DFT results

ScCuSSe (C2/m), (100) slab, 6.2 Å thick film by r2SCAN => electron affinity 3.94 eV